Calculated properties

Crystal; Space group; Functional; Result
cubic Eu2CdTl; No. 225; r2SCAN meta-GGA; "plasma frequency 3.05 eV; RMS Fermi velocity 3.74 ×10⁵ m/s; ρλ 23.5 ×10⁻¹⁶ Ω m²"
orthorhombic HfZr2NiIr2Al3; No. 38; r2SCAN meta-GGA; "plasma frequency 3.63 eV; RMS Fermi velocity 4.42 ×10⁵ m/s; ρλ 18.5 ×10⁻¹⁶ Ω m²; smallest principal plasma frequency 1.77 eV; maximum plasma energy ħω_p 5.76 eV; resistivity × MFP along the best axis 7.77 ×10⁻¹⁶ Ω m²"
CrRh3Pt12; P4/mmm; r2SCAN meta-GGA; "plasma frequency 5.47 eV; RMS Fermi velocity 3.57 ×10⁵ m/s; ρλ 6.76 ×10⁻¹⁶ Ω m²; smallest principal plasma frequency 4.64 eV; maximum plasma energy ħω_p 5.84 eV; resistivity × MFP along the best axis 6.03 ×10⁻¹⁶ Ω m²"
orthorhombic CaGaAs; No. 63; r2SCAN meta-GGA; "plasma frequency 1.14 eV; RMS Fermi velocity 5.39 ×10⁵ m/s; ρλ 212 ×10⁻¹⁶ Ω m²; smallest principal plasma frequency 0.75 eV; maximum plasma energy ħω_p 1.64 eV; resistivity × MFP along the best axis 111 ×10⁻¹⁶ Ω m²"
tetragonal Ba8RhPd5; No. 82; r2SCAN meta-GGA; "plasma frequency 2.15 eV; RMS Fermi velocity 3.03 ×10⁵ m/s; ρλ 34.2 ×10⁻¹⁶ Ω m²; smallest principal plasma frequency 2.11 eV; maximum plasma energy ħω_p 2.18 eV; resistivity × MFP along the best axis 33.6 ×10⁻¹⁶ Ω m²"
tetragonal CaRhPdAs2; No. 119; r2SCAN meta-GGA; "plasma frequency 3.91 eV; RMS Fermi velocity 3.68 ×10⁵ m/s; ρλ 13.3 ×10⁻¹⁶ Ω m²; smallest principal plasma frequency 3.47 eV; maximum plasma energy ħω_p 4.67 eV; resistivity × MFP along the best axis 10.6 ×10⁻¹⁶ Ω m²"
tetragonal TaMo; No. 129; r2SCAN meta-GGA; "plasma frequency 6.60 eV; RMS Fermi velocity 6.66 ×10⁵ m/s; ρλ 8.28 ×10⁻¹⁶ Ω m²; smallest principal plasma frequency 5.23 eV; maximum plasma energy ħω_p 7.19 eV; resistivity × MFP along the best axis 6.94 ×10⁻¹⁶ Ω m²"
Ca6InGa; I4/mmm; r2SCAN meta-GGA; "plasma frequency 4.13 eV; RMS Fermi velocity 5.61 ×10⁵ m/s; ρλ 17.5 ×10⁻¹⁶ Ω m²; smallest principal plasma frequency 3.92 eV; maximum plasma energy ħω_p 4.51 eV; resistivity × MFP along the best axis 14.1 ×10⁻¹⁶ Ω m²"
monoclinic Ba3Au2Zn4; No. 12; r2SCAN meta-GGA; "plasma frequency 4.25 eV; RMS Fermi velocity 5.78 ×10⁵ m/s; ρλ 17.2 ×10⁻¹⁶ Ω m²; smallest principal plasma frequency 3.76 eV; maximum plasma energy ħω_p 4.57 eV; resistivity × MFP along the best axis 16.4 ×10⁻¹⁶ Ω m²"
CrNiSi; P-62m; r2SCAN meta-GGA; "plasma frequency 1.80 eV; RMS Fermi velocity 2.03 ×10⁵ m/s; ρλ 34.9 ×10⁻¹⁶ Ω m²; smallest principal plasma frequency 1.11 eV; maximum plasma energy ħω_p 2.70 eV; resistivity × MFP along the best axis 18.4 ×10⁻¹⁶ Ω m²"
orthorhombic Y3SeS2; No. 71; r2SCAN meta-GGA; "plasma frequency 5.61 eV; RMS Fermi velocity 7.65 ×10⁵ m/s; ρλ 12.9 ×10⁻¹⁶ Ω m²; smallest principal plasma frequency 4.44 eV; maximum plasma energy ħω_p 6.43 eV; resistivity × MFP along the best axis 10.3 ×10⁻¹⁶ Ω m²"
Sc4Ru3Si; P4/mmm; r2SCAN meta-GGA; "plasma frequency 5.45 eV; RMS Fermi velocity 6.12 ×10⁵ m/s; ρλ 10.7 ×10⁻¹⁶ Ω m²; smallest principal plasma frequency 3.46 eV; maximum plasma energy ħω_p 6.22 eV; resistivity × MFP along the best axis 8.35 ×10⁻¹⁶ Ω m²"
tetragonal Y4SiSb2; No. 122; r2SCAN+rVV10; "plasma frequency 1.81 eV; RMS Fermi velocity 2.46 ×10⁵ m/s; ρλ 40.7 ×10⁻¹⁶ Ω m²; smallest principal plasma frequency 1.80 eV; maximum plasma energy ħω_p 1.84 eV; resistivity × MFP along the best axis 39.9 ×10⁻¹⁶ Ω m²"
tetragonal Zr2AgGe2; No. 127; r2SCAN meta-GGA; "plasma frequency 2.57 eV; RMS Fermi velocity 4.08 ×10⁵ m/s; ρλ 31.9 ×10⁻¹⁶ Ω m²; smallest principal plasma frequency 1.84 eV; maximum plasma energy ħω_p 3.61 eV; resistivity × MFP along the best axis 16.6 ×10⁻¹⁶ Ω m²"
tetragonal Ca5Ga2Sb; No. 140; r2SCAN meta-GGA; "plasma frequency 1.63 eV; RMS Fermi velocity 2.81 ×10⁵ m/s; ρλ 56.7 ×10⁻¹⁶ Ω m²; smallest principal plasma frequency 1.58 eV; maximum plasma energy ħω_p 1.66 eV; resistivity × MFP along the best axis 55.6 ×10⁻¹⁶ Ω m²"
orthorhombic NiIr3; No. 65; r2SCAN meta-GGA; "plasma frequency 7.78 eV; RMS Fermi velocity 5.84 ×10⁵ m/s; ρλ 5.34 ×10⁻¹⁶ Ω m²; smallest principal plasma frequency 7.33 eV; maximum plasma energy ħω_p 8.59 eV; resistivity × MFP along the best axis 4.72 ×10⁻¹⁶ Ω m²"